With PBEsol, we obtain for LaLu7Si8O28 in P1 a cell volume per atom of 11.9 Å3/atom. With BEEF-vdW, we obtain for a neutral bismuth vacancy defect in Sc8Bi3AsTe4 in R-3m (32-atom supercell, elemental reference states) (remark: doubtful: it includes the strain energy of another functional's geometry) a formation energy of 2.32 eV. With HSE06, we obtain for a (11-20)-oriented SrPtAl2 surface in R-3m (d_slab = 6.5 Å) an electron work function of 3.74 eV. Calculations on Hf2Zr2C3 in P-1 with PBEsol (remark: doubtful: it relaxed to a cell whose proportions differ from the given one's by over 8%) yield a θD from elastic constants of 510.9 K. Calculations on Sc5ZrAu4 in P4/mmm with r2SCAN yield a density of states within about 0.4 eV of the Fermi energy of 0.850 states/eV per atom. Calculations on a (1 0 0)-oriented LiFeN surface in Pmn21 (d_slab = 5.7 Å) with PBEsol yield a γ_surf of 1.86 J/m². Calculations on a (1 0 1)-oriented Nb5W4Al surface in P4/mmm (d_slab = 9.5 Å) with r2SCAN yield a density of states within about 0.2 eV of the Fermi energy of 0.775 states/eV per atom. With PET-OMat-S (machine-learned potential), we obtain for a (1 0 0)-oriented MgAg8In2 surface in C2/m (d_slab = 13.9 Å) a γ_surf of 0.67 J/m². With PBEsol, we obtain for a (10-10)-oriented PtNi3 surface in R-3m (d_slab = 4.5 Å) a γ_surf of 2.32 J/m². With HSE12, we obtain for a (11-20)-oriented La2Au6Al surface in P-3m1 (d_slab = 9.4 Å) a density of states within about 0.2 eV of the Fermi energy of 0.325 states/eV per atom. With r2SCAN, we obtain for a (1 1 0)-oriented Ta2NbAsP2 surface in Amm2 (d_slab = 9.5 Å) a calculated bandgap energy of 0.00 eV. Calculations on a (1 0 0)-oriented RaI4 surface in P-1 (d_slab = 11.6 Å) with PBEsol yield an electron affinity (EA) of 4.06 eV. Calculations on manganese substituting for magnesium (site 2 of 5) in Mg15Bi in P-6m2 (1/30 substitution) with r2SCAN yield a density of states within about 0.4 eV of the Fermi energy of 0.414 states/eV per atom, a spin polarisation in the vicinity of the Fermi level of -5.70 %, a total spin magnetic moment of the cell of 3.862 μ_B and a maximum local spin moment of 4.122 μ_B. With rev-vdW-DF2, we obtain for Na2ZrGe2SO6 in P1 (close pair) a calculated largest spacing between adjacent energy levels near the Fermi level of 3.131 eV and a calculated occupied-unoccupied gap of 3.131 eV. Calculations on In substituting for Ag in AgNCO in R-3 (16.7% In) with HSE03 yield a calculated largest spacing between adjacent energy levels near the Fermi level of 3.507 eV and a calculated occupied-unoccupied gap of 3.507 eV. With PBEsol, we obtain for a (1 0 0)-oriented SrRhNiSb2 surface in P4/nmm (d_slab = 6.7 Å) a density of states within about 0.2 eV of the Fermi energy of 0.616 states/eV per atom.